[r2SCAN+rVV10 with HSE06 band edges] monoclinic ScAl3N4(010) [wurtzite (11-20)] grown on hexagonal molybdenum disulfide (0001): band offset VBM(film) − VBM(substrate) = -0.624 eV, band offset CBM(film) − CBM(substrate) = 2.97 eV
[r2SCAN+rVV10 with HSE06 band edges] orthorhombic ScAlN2(010) [wurtzite (10-10)] grown on CaFe2O4-type strontium yttrium oxide (001): band offset VBM(film) − VBM(substrate) = 2.19 eV, band offset CBM(film) − CBM(substrate) = 1.10 eV
[r2SCAN+rVV10 with HSE06 band edges] P4/nmm SrTiN2(001) on I-42m Cu2CdSnTe4(001): band offset VBM(film) − VBM(substrate) = 0.0280 eV, band offset CBM(film) − CBM(substrate) = 1.43 eV
[r2SCAN+rVV10 with HSE06 band edges] orthorhombic Ge2ON2(110) grown on zinc-blende beryllium telluride (110): band offset VBM(film) − VBM(substrate) = -2.14 eV, band offset CBM(film) − CBM(substrate) = -0.0653 eV
[r2SCAN+rVV10 with HSE06 band edges] TiSi2-type RuAl2(001) grown on trigonal CaO2H2(0001): band offset VBM(film) − VBM(substrate) = 2.45 eV, band offset CBM(film) − CBM(substrate) = -3.10 eV
[r2SCAN+rVV10 with HSE06 band edges] antifluorite magnesium silicide (110) grown on rhombohedral RbHoSe2(10-14) (remark: 4f levels left out): band offset VBM(film) − VBM(substrate) = 1.99 eV, band offset CBM(film) − CBM(substrate) = -0.0331 eV
[r2SCAN+rVV10 with HSE06 band edges] cubic cobalt aluminate (110) grown on cubic gallium arsenide (110): band offset VBM(film) − VBM(substrate) = -2.22 eV, band offset CBM(film) − CBM(substrate) = 1.56 eV
[r2SCAN+rVV10 with HSE06 band edges] cubic Ca3BiN(110) grown on half-Heusler niobium iron antimonide (110): band offset VBM(film) − VBM(substrate) = -0.124 eV, band offset CBM(film) − CBM(substrate) = -0.672 eV
[r2SCAN+rVV10 with HSE06 band edges] cubic zinc selenide (110) grown on cubic lutetium oxide (110): band offset VBM(film) − VBM(substrate) = 1.56 eV, band offset CBM(film) − CBM(substrate) = -1.82 eV
[r2SCAN+rVV10 with HSE06 band edges] cubic lanthanum nitride (100) grown on cubic cadmium sulfide (100): band offset VBM(film) − VBM(substrate) = 1.31 eV, band offset CBM(film) − CBM(substrate) = -0.159 eV
[r2SCAN+rVV10 with HSE06 band edges] Pnnm OsP2(101) on C2/m Ga2O3(100): band offset VBM(film) − VBM(substrate) = 3.52 eV, band offset CBM(film) − CBM(substrate) = 0.726 eV
[r2SCAN+rVV10 with HSE06 band edges] F-43m TiCoSb(110) on P42/mnm TiO2(110): band offset VBM(film) − VBM(substrate) = 2.29 eV, band offset CBM(film) − CBM(substrate) = 0.314 eV
[r2SCAN+rVV10 with HSE06 band edges] cubic tin telluride (110) grown on orthorhombic KAs(001), fit 2: band offset VBM(film) − VBM(substrate) = 0.111 eV, band offset CBM(film) − CBM(substrate) = -0.980 eV
[r2SCAN+rVV10 with HSE06 band edges] cubic potassium hexafluorosilicate (110) grown on cubic magnesium aluminate (110): band offset VBM(film) − VBM(substrate) = -3.63 eV, band offset CBM(film) − CBM(substrate) = -0.698 eV
[r2SCAN+rVV10 with HSE06 band edges] cubic aluminum arsenide (110) grown on hexagonal tungsten diselenide (0001): band offset VBM(film) − VBM(substrate) = -0.618 eV, band offset CBM(film) − CBM(substrate) = -0.0540 eV
[r2SCAN+rVV10 with HSE06 band edges] Pa-3 MgTe2(100) on R-3m MgCN2(01-12): band offset VBM(film) − VBM(substrate) = 1.78 eV, band offset CBM(film) − CBM(substrate) = -1.51 eV
[r2SCAN+rVV10 with HSE06 band edges] defect chalcopyrite zinc indium selenide (100) grown on hexagonal copper scandium oxide (11-20): band offset VBM(film) − VBM(substrate) = -0.603 eV, band offset CBM(film) − CBM(substrate) = -2.44 eV
[r2SCAN+rVV10 with HSE06 band edges] rhombohedral magnesium carbonate (10-14) grown on tetragonal barium hydride iodide (001): band offset VBM(film) − VBM(substrate) = -2.50 eV, band offset CBM(film) − CBM(substrate) = 1.16 eV
[r2SCAN+rVV10 with HSE06 band edges] tetragonal rubidium tetrafluoroaluminate (001) grown on hexagonal lithium phosphide (0001): band offset VBM(film) − VBM(substrate) = -6.64 eV, band offset CBM(film) − CBM(substrate) = 1.73 eV
[r2SCAN+rVV10 with HSE06 band edges] orthorhombic strontium carbonate (001) grown on rhombohedral Ba3Nb2O8(0001): band offset VBM(film) − VBM(substrate) = -0.0190 eV, band offset CBM(film) − CBM(substrate) = 0.193 eV
[r2SCAN+rVV10 with HSE06 band edges] F-43m GaAs(110) on Fm-3m Ba2MgWO6(110): band offset VBM(film) − VBM(substrate) = 3.21 eV, band offset CBM(film) − CBM(substrate) = 0.224 eV
[r2SCAN+rVV10 with HSE06 band edges] cubic rubidium germanium iodide (100) grown on cubic germanium(110), fit 3: band offset VBM(film) − VBM(substrate) = 0.366 eV, band offset CBM(film) − CBM(substrate) = 0.0531 eV
[r2SCAN+rVV10 with HSE06 band edges] tetragonal Si3Ge(112) [diamond structure (110)] grown on rhombohedral KErTe2(10-14) (remark: 4f levels left out): band offset VBM(film) − VBM(substrate) = 0.331 eV, band offset CBM(film) − CBM(substrate) = -0.491 eV
[r2SCAN+rVV10 with HSE06 band edges] orthorhombic indium vanadate (011) grown on hexagonal zinc oxide (11-20): band offset VBM(film) − VBM(substrate) = -0.955 eV, band offset CBM(film) − CBM(substrate) = 1.17 eV